First-principles data

formula; system; functional; remark; isotropic 1H hyperfine parameter at the most spin-polarized atom in charge state 0 [MHz]
interstitial H near the interface of nitrided SiO2 on the polar faces of 4H-SiC; 3.5 Å into the amorphous SiO2 from interface 1, the Si face, (0001), of 4H-SiC against nitrided SiO2, bonded to 1 O at charge +1, bonded to 1 Si at charge -1; HSE06 hybrid DFT; "one site in one model; this method missed its lab check"; 1458.7
H_i near the Al2O3/4H-SiC(0001) interface; 3.7 Å into the amorphous Al2O3 from interface 1, the Si face, (0001), of 4H-SiC against Al2O3, bonded to 1 O at charge +1, bonded to 2 Al at charge -1; HSE06 hybrid DFT; "one site in one model; this method missed its lab check"; 1349.9